Crystal, Space group, Case, Functional, Net spin on all the Cl atoms [electrons], Net spin on all the O atoms [electrons], Net spin on all the Sr atoms [electrons], Net spin on all the Zr atoms [electrons]
monoclinic zirconium oxide, "P2_1/c, monoclinic", "Sr–Cl complex (Sr_{Zr}–Cl_{O}), charge -2, spin 1/2, on the O site with 3 Zr at a mean 2.09 Å, about C1 symmetry", DD-PBE0 on HSE06 geometries, 0.01, 0.28, 0.00, 0.71